Compound & Case & Theory & Remark & Transition level above valence band of 4H-SiC (+2/+1) [eV] \\
\hline
C interstitial near the SiO$_{2}$/4H-SiC(1-100) interface & 1.2 Å past interface 2 into the amorphous SiO$_{2}$, for q = +2 bound to 1 C + 3 Si, for q = -2 bound to 4 Si & HISS & one site in one model; includes a wider rearrangement of the stack; its rebonding leaves an atom further out short of a bond; the defect moves or rebonds away from this site; its depth differs with its charge; the same calculation in HSE06 missed its lab check & 0.15 \\